DFT results

[rev-vdW-DF2//r2SCAN+rVV10] initially bare Au(100), after adsorbing 5.9 Cl per nm², reaction 1/2 Cl2(g) → Cl(surface), 1.34 nm² cell (remark: r2SCAN+rVV10 missed its lab check): cumulative average reaction energy up to this coverage, starting from zero = -1.24 eV, average reaction energy from 3.0 per nm² to this coverage = -1.16 eV
[r²SCAN] amorphous In-Ga mixed oxide with a molar In-to-Ga ratio of 1:5, Ga atom (bonded to 4 O at 1.81 to 1.86 Å), melt-quench model no. 6, without defects (remark: such values missed their lab check; a learned potential made the glass): ⁷¹Ga quadrupolar coupling constant C_Q = -16.9 MHz, EFG tensor asymmetry = 0.50
[PBE0-D3(BJ)//ωB97X-D3(BJ)] formation of V(SiH2ClO)Cl4 from VOCl3 and SiH2Cl2 via gas-phase addition (remark: not checked against measurements): enthalpy of the singlet transition state relative to the separated reactants at 298 K = 107.2 kJ/mol
[HISS] an O vacancy near the interface of orthorhombic HfO2(100) on amorphous SiO2, 5.0 Å into the amorphous SiO2 from interface 1, total charge 0, reaction: Si-Si + H2 → Si-H + H-Si (remark: one path at one site in one model; may include a change elsewhere in the stack; not checked against measurements): initial-state energy relative to the isolated neutral site and gas-phase H2 = 0.03 eV, transition-state energy relative to the isolated neutral site and gas-phase H2 = 2.27 eV, FS energy referenced to the separated reactants, neutral site and gas-phase H2 = -0.75 eV
[rev-vdW-DF2] pristine Al(111), ordered monolayer of the phosphonic acid C6H7O3P (R-PO(OH)2 → RPO3* + H2, R = phenyl), grafting density 4.15 molecules/nm², 2 per simulation cell: average number of molecule–surface bonds = 3 per molecule, mean molecule–substrate oxygen–aluminum bond distance = 1.86 Å
[LAK on r2SCAN geometries] a-InGaZnO (In:Ga:Zn = 10:1:1), O atom (bonded to 2 In and 1 Ga; 2.89 Å from the defect) at an O vacancy with one H 2.5 Å away (charge -1; as H on metal; the missing O was bonded to 2 In and 1 Ga; the metals nearest to the vacant site are In at 1.4 Å, Ga at 1.6 Å, In at 2.2 Å, In at 3.2 Å and In at 3.5 Å) (remark: such values missed their lab check; a learned potential made the glass; metals trap two of the electrons, and in HSE06 such forms are almost never as stable as charge +1): nuclear quadrupole coupling constant C_Q of ¹⁷O = 4.55 MHz
[PBEsol on HSE06 geometries] wurtzite gallium nitride [P6_3mc], beryllium at the gallium position next to an interstitial fluorine atom (Be_Ga–F_i), charge -1, spin 1/2, about Cs symmetry, nucleus: Ga with 4 N at 1.87 to 1.96 Å, 1.87 Å from the atom with the most spin: e²qQ/h for ⁶⁹Ga = 20.0 MHz, N↑ − N↓ in the atom's Voronoi cell = -0.002 electrons
[GGA-PBEsol] yttrium-doped HfO2 in the polar Pca2_1 phase, Y on 12.5% of cation sites with compensating V_O on 3.12% of O sites, (111) thin film under -2% biaxial strain, one quasirandom Hf28Y4O62 supercell (remark: not checked against measurements): ⟨ε^S⟩, static relative permittivity = 22.1, film k value (static, out-of-plane, fixed strain) = 23.1, mean high-frequency relative permittivity = 4.99, static relative permittivity ε_r along the long axis a at constant strain = 19.6, clamped static relative permittivity along b = 23.1, ε_c at fixed strain (static, polar axis) = 23.7